DFT results

## TlHCl2 (P21/m)
BEEF-vdW results
remark: doubtful: it relaxed to a cell whose proportions differ from the given one's by over 8%
lowest zone-center optical phonon frequency (negative if imaginary): 20.03 cm-1